First-principles data

When intermetallic Ba5Ag2Au2(100) surface (Cmce) is calculated with DFT (r2SCAN), the DFT-r2SCAN adsorption energy of atomic hydrogen is -0.53 eV, the DFT-r2SCAN adsorption energy of atomic sulfur is -2.70 eV and the r²SCAN adsorption energy difference ΔE_H* − ΔE_S* is 2.17 eV.
We ran hybrid DFT (HSE06) on Br16Ge5Mn3 (C2/m) and found that its computed minimum direct band gap is 3.53 eV, its bandgap calculated with spin–orbit coupling (SOC) is 3.41 eV, its mass density is 3.80 g cm⁻³ and its energy relative to competing phases is 30 meV atom⁻¹.